Simulation summary

Calculations on MnVAlB2 (C2/m) with DFT-r2SCAN yield a mean interatomic distance between manganese and its 6 nearest neighbouring atoms of 2.171 Å and a mean interatomic distance between vanadium and its 6 nearest neighbouring atoms of 2.183 Å.